amorphous form of InGaZnO4, Zn atom (bonded to 4 O; 3.95 Å from the defect) at an O vacancy holding two H (charge 0; as two H on metals; the missing O was bonded to 2 In, 1 Ga and 1 Zn; nearest metals In at 2.1 Å, Zn at 2.2 Å, Ga at 2.3 Å, In at 2.6 Å and Zn at 3.0 Å)
functional: HSE06 on r2SCAN geometries
remark: such values missed their lab check; a learned potential made the glass
zinc-67 quadrupolar coupling C_Q: 22.9 MHz